When the scandium copper silicide ScCu2Si2 (space group #139) is calculated with PBEsol, the lattice parameter along the a axis is 3.7751 angstrom and the lattice constant c is 9.998 angstrom.
We ran transition-state theory on optB88-vdW//r2SCAN+rVV10 on the reaction SiMe2(NMe2)2 → C6H17N2Si* + H* (by C-H scission, on the surface's metal atoms; SiMe2(NMe2)2 = bis(dimethylamino)dimethylsilane) on bare TiN(100) slab (1.16 nm² supercell, gas pressure 10 Pa) (remark: r2SCAN+rVV10 missed its lab check on sticking probabilities; with estimated vibrations) and found that its log10 of the first-order rate constant for reaction of the adsorbed species, in s⁻¹, at 250 °C is -3.5.
We ran r2SCAN+rVV10 on 1,3-dimethylimidazol-2-ylidene adsorbed on α-cristobalite SiO2(101) with 2.4 OSiMe3 and 2.4 OH per nm² (adsorbed without dissociation, 0.61/nm²) (remark: distant slab atoms move, so it may depend on the cell's size; one of several forms of this termination) and found that its min. d(C–H), adsorbate C to surface H is 1.56 angstrom and its largest C-N bond length change, adsorbed minus free molecule is -0.013 angstrom.
We ran transition-state theory on r2SCAN+rVV10 on tricarbonyl(trimethylenemethane)ruthenium adsorbed on clean Pt(111) (in-plane cell area 1.07 nm²) (remark: its electronic state is in doubt; the adsorbed molecule has a nearly broken bond) and found that its Arrhenius activation energy of molecular desorption at 250 °C is 3.91 eV, its log10 of the prefactor of molecular desorption in s⁻¹ at 250 °C is 19.2, its log10 of the rate constant for non-dissociative desorption in s⁻¹ at 150 °C is -27.4, its log10 of the rate constant for non-dissociative desorption in s⁻¹ at 250 °C is -18.4, its log10 of the rate constant for non-dissociative desorption in s⁻¹ at 350 °C is -12.4 and its log10 of the rate constant for non-dissociative desorption in s⁻¹ at 450 °C is -8.1.
When the dication [Sr(H2O)9]²⁺ in water (tricapped trigonal prismatic, singlet) is calculated with B3LYP-D4/C-PCM with no outer waters, the maximum harmonic vibrational wavenumber is 3852 cm-1.
When CCHCHCHCH(C)O(a) → CCHCCHCH(C)O(a) + H(a) on the Ru(10-15) facet is calculated with RPBE//rev-vdW-DF2, the forward barrier E_a,fwd, referenced to the adsorbed reactant is 1.53 eV.
When the reaction 1/2 Cl2(g) → Cl(surface) on originally adsorbate-free β-Si3N4(10-10) following uptake of 6.0 Cl atoms nm⁻² (1.32 nm² slab cell) is calculated with HSE06//r2SCAN+rVV10 (remark: not checked against measurements; a rebuilt layer, which a real surface needn't reach), the mean differential reaction energy over the range from zero to this coverage is -2.10 eV and the average reaction energy from 4.5 per nm² to this coverage is -0.86 eV.
When the 180° polarization domain wall on the (110) plane of orthorhombic HfO2 (space group No. 29, Pca2_1) (with the tetragonal pattern reversed and the polar layers in register) is calculated with r2SCAN+rVV10 (remark: not checked against measurements), the calculated VBM–CBM gap (of a single domain, on the supercell's k-mesh) is 4.99 eV, the calculated VBM–CBM gap (with the walls, on the supercell's k-mesh) is 4.97 eV, the valence band edge relative to the single-domain value is -0.02 eV and the conduction-band edge shift relative to a single domain is -0.05 eV.
We ran r2SCAN+rVV10 on an unsupported (11-20) slab of corundum-type α-Al2O3 (space group R-3c) containing 4 cation layers (Miller indices referred to a 4.8 × 4.8 × 13.0 Å cell, clean surface) (remark: not checked against measurements) and found that its longitudinal surface stress along the 5.12 Å edge of the surface cell (negative if compressive) is 0.45 N/m, its surface stress perpendicular to the 5.12 Å cell edge (tensile positive) is 3.33 N/m and its absolute shear surface stress along the 5.12 Å lattice vector is 1.29 N/m.
When a substitutional P impurity at the Si site neighboring a substitutional N impurity at the C site in 4H-silicon carbide (lowest-energy configuration for each charge state) is calculated with HSE06 (remark: the pair may not be bound; not checked against measurements), the minimum principal component of the elastic dipole tensor, charge state +2, Fermi level at the valence band maximum (positive for expansion) is -13.1 eV, the P_2 (principal elastic dipole components ordered P_1 ≤ P_2 ≤ P_3, positive = expansive), q = +2, E_F = E_VBM is -4.0 eV and the most positive principal value of the elastic dipole tensor for charge state +2, Fermi level pinned at the VBM (positive for an expansive defect) is -3.7 eV.
When B on Ge's site next to P on Ge's site in diamond-cubic Ge (space group Fd-3m) (at the measured lattice, charge 0) is calculated with r2SCAN (remark: such values missed their lab check; one k-point can split like atoms by about 0.3 eV), the Ge 2p core-electron binding energy shift ΔCEBE referenced to defect-free bulk (initial-state model, mean of 3 atoms at a distance of 2.7 Å from the defect centre) is 0.00 eV, the Ge 2p core-electron binding energy shift ΔCEBE referenced to defect-free bulk (initial-state model, mean of 3 atoms at a distance of 3.0 Å from the defect centre) is 0.44 eV, the Ge 2p core-electron binding energy shift ΔCEBE referenced to defect-free bulk (initial-state model, mean of 6 atoms at a distance of 4.1 Å from the defect centre) is -0.05 eV, the Ge 2p core-electron binding energy shift ΔCEBE referenced to defect-free bulk (initial-state model, mean of 2 atoms at a distance of 4.9 Å from the defect centre) is -0.02 eV, the Ge 2p core-electron binding energy shift ΔCEBE referenced to defect-free bulk (initial-state model, mean of 3 atoms at a distance of 5.1 Å from the defect centre) is 0.12 eV and the Ge 2p core-electron binding energy shift ΔCEBE referenced to defect-free bulk (initial-state model, mean of 2 atoms at a distance of 5.7 Å from the defect centre) is -0.10 eV.
When Co(0001) with adsorbed CH3NH2 is calculated with rev-vdW-DF2 (remark: this method missed its lab check), the E_ad (negative = bound) is -1.07 eV and the formation energy relative to CH4(g), NH3(g) and H2(g) is -0.03 eV.
We ran r2SCAN on an O atom (neighbours Zn at 1.86 Å (which has 4 O), Zn at 1.95 Å (4 O), In at 2.05 Å (5 O); 2.39 Å from the defect) at interstitial H (charge 0; as H on metal; nearest metals Zn at 1.8 Å, Ga at 3.1 Å, Zn at 3.2 Å, In at 3.2 Å and In at 3.3 Å) in amorphous InGaZnO4 of low density (5.24 g/cm³) (remark: a learned potential made the glass; this form is never the stable one in HSE06) and found that its s-channel spin population in the atom's projector augmented-wave sphere is 0.007 electrons and its p-orbital spin population in the atom's PAW sphere is 0.137 electrons.
We ran CCSD(T)//PBE0-D3(BJ) on the gas-phase reaction As(OEt)3 + HF → AsF(OEt)2 + EtOH (remark: not checked against measurements; the barrier from the reactants' complex may be much higher) and found that its H_TS − ΣH(separated reactants) at 298 K, one step is 57.6 kJ mol⁻¹.
When gaseous AlMe(vinyl) (name: methyl(vinyl)aluminium) is calculated with ωB97M-V without VV10//ωB97X-D3(BJ), the permanent dipole moment (PDM) is 0.35 D.
When Ge–O bond cleavage in Ge(OH)2F-OSiH3 (a cluster model of SiGe oxide) by H3PO4 in aqueous solution (3 extra explicit H2O, [etchant] = 1 M, associative pathway) is calculated with LC-ωPBE-D3(BJ)/SMD//B3LYP-D4 (remark: this method missed its lab check), the free energy of the product complex with respect to the isolated reactants at 25 °C is 23.5 kJ mol⁻¹.
We ran RPBE on rescaled r2SCAN geometries on an unsupported (100) film with a thickness of 0.8 nm, made of aluminum (Al) (space group #225) (4 ML, T = 300 K, I ∥ [001]) (remark: not checked against measurements) and found that its G_ball/W is 16.3 G₀/nm, its specific ballistic conductance G_b/A is 1.55 ×10¹⁵ S/m², its ballistic conductance per unit area normalised by its bulk value is 1.02 and its (σ/τ)/(σ/τ)_bulk at equal constant τ is 0.952.
When an O atom (neighbours Zn at 2.07 Å (which has 4 O), In at 2.14 Å (6 O), In at 2.18 Å (6 O), In at 2.18 Å (6 O)) in amorphous In-Zn oxide (In:Zn = 1:3) (defect-free, quenched sample 4, 1 eV broadening, energy scale calibrated to ZnO's measured peak) is calculated with LAK with a full core hole on r2SCAN geometries (remark: such values missed their lab check; a learned potential made the glass), the O K-edge absorption threshold (taken at a cross-section of 0.25 Mb) is 531.91 eV, the O K-edge XAS intensity-weighted average energy (IWAE, 528–548 eV) is 538.31 eV, the energy of the 1st of 4 peaks in the oxygen K-edge X-ray absorption spectrum is 534.2 eV, the O K-edge absorption peak energy (2nd of 4 peaks) is 538.2 eV, the position of the 3rd of 4 oxygen K-edge X-ray absorption peaks is 540.2 eV and the energy position of peak 4 of 4 in the O K-edge X-ray absorption near-edge structure is 545.3 eV.
When H2O + Si(OH)2(SiH3)2 → Si(OH)3(SiH3) + SiH4 (in water) (1 M in pure H2O, no dissociation, no explicit solvent waters) is calculated with PBE0-D3(BJ)/SMD//B3LYP-D4 (remark: checked against only a few measurements), the Gibbs free energy of reaction at 25 °C is -106.6 kJ mol⁻¹.
When migration of the Cr interstitial in zincite (zinc oxide) (path: the lowest for long-range travel within one plane, charge +3) is calculated with PBEsol (remark: the supercell may bias an open shell's anisotropy; not checked against measurements), the rate of change of the diffusion barrier with equibiaxial tensile strain in the (001) plane is -27 meV/%, the minimum strain derivative of the migration barrier over orientations, uniaxial stress along [100] (tensile strain positive) is -37 meV/% and the largest (most positive) strain coefficient of the migration energy among orientations, under uniaxial tension along [100] is 19 meV/%.
When the gas-phase dissociation InMe(NMe3) → In(NMe3) + CH3 is calculated with B2GP-PLYP-D3(BJ)//ωB97X-D3(BJ) (remark: not checked against measurements), the BDE at 0 K is 2.23 eV.
We ran rev-vdW-DF2 on the reaction CH2C(C)C(CH2)CH2* → CH2CCH2* + CH2CC* on Al-terminated RuAl(100) and found that its d(C–C) at the saddle point for the bond being cleaved is 2.17 angstrom, its modulus of the imaginary harmonic frequency of the transition structure on a rigid slab is 272 cm-1, its net Bader charge of the adsorbate at the transition state is -2.98 e and its ΔZPE‡ (forward) is -0.12 eV.
We ran binary-encounter-Bethe (BEB) theory on Hartree-Fock orbitals with an ωB97M-V threshold on gaseous SiMe(OH)2 (name: dihydroxo(methyl)silicon) (remark: not checked against measurements) and found that its peak total electron-impact ionisation cross-section is 9.23 Å² and its E(σ_max) for electron-impact ionization is 80 eV.
When a vacuum-separated Hf0.5Zr0.5O2 (001) slab containing 6 cation planes and constructed from the non-centrosymmetric orthorhombic structure (space group Pca2_1) (polar axis: c, ordering: alternate Hf and Zr planes, cell area: 26 Å², adsorbed per face: 4 H2O/cell, positive-to-negative face transfer: 1 H⁺/cell) is calculated with HSE06 on r2SCAN+rVV10 geometries (remark: not checked against measurements; some molecules are loosely bound and turn easily; sensitive to the arrangement of H; the k-mesh can miss a band edge), the bulk-based EA of the positively polarized surface is 1.65 eV and the EA (bulk band edge, negative polar face) is 1.70 eV.
We ran LDA on wurtzite-structure AlN containing 16.7 at.% magnesium and 16.7 at.% titanium relative to total cations ((0001) film, -3% biaxial strain, one Al32Mg8Ti8N48 SQS) (remark: the same calculation in r2SCAN+rVV10 missed its lab check) and found that its ε∞ (E ⊥ c) is 5.33 and its ε∞ (E ∥ c) is 5.68.
We ran HISS on O vacancy near the amorphous ZrO2/amorphous Al2O3 interface (at a depth of 0.5 Å in amorphous Al2O3 from interface 2, with 2 Al and 1 Zr nearest neighbors) (remark: one site in one model; a nearby site is lower; a lower state of another sort isn't counted; a lower structure may be missing; the same calculation in HSE06 missed its lab check) and found that its ε(+2/+1) − E_VBM, a-ZrO2 is 3.40 eV.
We ran r2SCAN+rVV10 on wurtzite Al0.75Sc0.25N doped with 8.33% Ga on the cation sites (fully relaxed, single Al32Sc12Ga4N48 SQS, single domain) (remark: not checked against measurements) and found that its e33 piezoelectric coefficient is 2.12 C/m2, its e31 piezoelectric coefficient is -0.69 C/m2, its e15 piezoelectric coefficient is -0.28 C/m2 and its effective e31 of a clamped film is -1.76 C/m2.
When the protolytic elimination of HI from TiI4 + N2H4 to form Ti(NH2NH)I3 in the gas phase is calculated with r2SCAN-D4//ωB97X-D3(BJ) (remark: the same calculation in ωB97M-V missed its lab check on activation energies), the TS enthalpy at 298 K relative to separated reactants (singlet pathway, step 2 of 2) is -33.6 kJ mol⁻¹.
When the gas-phase reaction ZnCl(Me-amd) → Zn(Me-amd) + Cl (Me-amd: N,N'-dimethylacetamidinato) is calculated with CCSD(T)//PBE0-D3(BJ), the DH_298 (bond dissociation enthalpy) is 458.1 kJ mol⁻¹.
We ran PBEsol on HSE06 geometries on a Ga vacancy neighboring a substitutional O impurity at the N site in wurtzite gallium nitride (space group #186) (charge 0, spin 1, about Cs symmetry, nucleus: Ga with 4 N at 1.93 to 1.94 Å, 1.93 Å from the atom with the most spin, mean of 2 alike) (remark: the ground state is unsure) and found that its ⁶⁹Ga quadrupole coupling constant is 6.06 MHz and its Voronoi spin population of the atom is 0.002 electrons.
We ran detailed balance with unit sticking on rev-vdW-DF2 on Al(CH3)2Cp adsorbed on Al/Rh-terminated RhAl(110) (remark: this method missed its lab check on binding energies) and found that its log10(k_d/s⁻¹) for desorption at 200 °C is -5.0, its log10(k_d/s⁻¹) for desorption at 300 °C is -0.5 and its log10(k_d/s⁻¹) for desorption at 400 °C is 2.5.
We ran PBEsol ΔSCF on r2SCAN+rVV10 geometries on an As atom (bonded to 3 C) of gaseous trimethylarsine (AsMe3) (isolated molecule) (remark: its lab check passed, but lacked some of these elements; its calibration, in a metal, may not carry over) and found that its As 3d5/2 core-electron binding energy (CEBE) relative to vacuum after calibration to a single measured line is 47.73 eV.